Simulation summary

Crystal; Symmetry; System; Functional; E_surf [J/m^2]
HfCoNiSi2; C2/m; (010) surface, 7.4 Å film; DFT (PBEsol); 2.66
wurtzite AlAs; P63mc; (11-20) surface, 6.1 Å film; DFT (PBE); 0.68